CdCa₂PSb (Cmc2₁, #36) | PBEsol | median optical transition energy 3.022 eV
CdH2F4 (Fddd) | TPSSh | median optical transition energy 15.94 eV
ordered NaSbSe₀.₅S₁.₅ (Pm, #6) | CAM-B3LYP | median optical transition energy 6.884 eV
beta-BeO | mBJ | median optical transition energy 16.87 eV
Na₃AsS₄ (Pmn2₁, #31) | PBEsol | median optical transition energy 6.278 eV
BiLi₂NaO₄ (Fmmm, #69) | PBEsol (remark: doubtful: it relaxed to a cell whose proportions differ from the given one's by over 8%) | median optical transition energy 4.910 eV | alloy formation enthalpy from the I4/mmm parent compounds Li₃BiO₄ and Na₃BiO₄ 20.02 meV/atom
Ca4H7F (P-43m) | HSE06 | median optical transition energy 8.280 eV | alloy formation enthalpy from the Fm-3m parent compounds CaF₂ and CaH₂ 0.749 meV/atom
SnZn₂S₄ (P-42m, #111) | HSE06+BSE | median optical transition energy 5.908 eV
IrRhP4 (Pc) | LC-ωPBE | median optical transition energy 9.387 eV
BaAl2O4 (P21/m) | DD-r2SCANH | median optical transition energy 14.76 eV
GaAlO₃ (P6₁, #169) | HSE06 | median optical transition energy 13.18 eV
SnSSe (Pmc2₁, #26) | TASK | median optical transition energy 6.162 eV
Rb2CdZnF6 (Fm-3m), Hg substituting for Cd, 1 in 4 | r2SCAN-L | median optical transition energy 13.66 eV
Cu₂GeSe₃ (Cmc2₁, #36) | HSE06 | median optical transition energy 3.651 eV
ordered MgGa₀.₅AlIn₀.₅O₄ (Cm, #8) | r2SCAN | median optical transition energy 11.41 eV | alloy formation enthalpy from the R3m parent compounds Mg₂GaAl₃O₈ and Mg₂GaIn₃O₈ 46.27 meV/atom
beta-MoMgO₄, Te_Mo center (site 1 of 2), 1-in-4 replacement | PBEsol | median optical transition energy 7.405 eV